DFT results

the gas-phase dissociative ionization e⁻ + InO2 → InO⁺ (as loosely held pieces) + O + 2 e⁻
functional: r²SCAN-D4//ωB97X-D3(BJ)
remark: not checked against measurements
minimum energy thermochemically required for the reaction at 0 K: 11.90 eV

(100) surface of Si0.5Ge0.5 in the 2×1 reconstruction with one H at each end of every dimer, etch step (*Si)GeH3 + *Si-H → *Si + *Si + GeH4(g) (GeH4 leaving, with a neighbour's H; once the site has reacted with 2 H2), Ge site with initial Ge-H bond lengths of 1.53, 1.53 and 1.54 Å and Ge-Si of 2.39 Å, cleavage of the 2.39 Å bond, 1.22 nm² surface cell
functional: RPBE//r²SCAN+rVV10
remark: r2SCAN+rVV10 missed its lab check on desorption; may include the relief of strain in an etched pit; one random arrangement of the alloy
reaction energy to separated products: 0.96 eV
desorption energy of the gas-phase product: -0.17 eV

a-In-Zn-O (cation ratio In:Zn = 1:2), Zn atom (bonded to 4 O at 1.96 to 2.00 Å) (the 2nd highest in coupling of 3 such), quenched sample no. 1, free of defects
functional: r2SCAN
remark: such values missed their lab check; a learned potential made the glass
⁶⁷Zn C_Q: 16.1 MHz
quadrupolar asymmetry: 0.70

diamond cubic Si (Fd-3m), interstitial Ge, net spin 1 μB at charge +1 and 0 μB at charge 0, in a metastable form at charge +1
functional: r2SCAN
remark: one charge is never the lowest (negative U); one vibration describes it poorly; such barriers missed their lab check, and real ones can be far lower
Eb (Marcus), electron capture, q = +1: 0.12 eV
hole capture barrier Eb (classical, CCD, initial charge state q = 0): 0.02 eV
Marcus barrier for hole capture in charge state 0: 0.02 eV